We ran r2SCAN on ZrTaFe2 [P4/mmm] and found that its magnetic moment is 0.0 Bohr magnetons per atom.

When MnSiZr [P4/nmm, no. 129] is calculated with r2SCAN, the magnetic moment is 0.0 Bohr magnetons per atom.

We ran r2SCAN on F6FrTc [R-3m, no. 166] and found that its magnetic moment is 0.2 Bohr magnetons per atom.

When MnNiRhAl [F-43m] is calculated with r2SCAN, the magnetic moment is 1.2 Bohr magnetons per atom.

When MnAu2(CN)8·8H2O [P-1, no. 2] is calculated with r2SCAN+rVV10, the magnetic moment is 0.1 Bohr magnetons per atom.

When FeRh2Zn [P4/mmm, no. 123] is calculated with r2SCAN, the magnetic moment is 1.1 Bohr magnetons per atom.

When C18H24CuN12O10V2 [P-1, no. 2] is calculated with r2SCAN+rVV10, the magnetic moment is 0.0 Bohr magnetons per atom.

We ran r2SCAN on Rb3NaRu2O8 [P-3m1] and found that its magnetic moment is 0.0 Bohr magnetons per atom.

When La2O12Ra4RuSb [R-3m, no. 166] is calculated with r2SCAN, the magnetic moment is 0.0 Bohr magnetons per atom.

When Cl6HgPuTl2 [R3, no. 146] is calculated with r2SCAN+rVV10, the magnetic moment is 0.4 Bohr magnetons per atom.

When ClCsCu3O10V2Zn2 [C2, no. 5] is calculated with r2SCAN+U, the magnetic moment is 0.0 Bohr magnetons per atom.

We ran r2SCAN on AlFe2 [Cmcm, no. 63] and found that its magnetic moment is 1.7 Bohr magnetons per atom.